Calculated properties

* BaSr3Sn4O12 (Im-3m): GGA-PBEsol enthalpy of formation -2.31 eV per atom
* CoRh(110) (P4/mmm), 7.5 Å slab: GGA-PBE E_surf 2.34 J m⁻²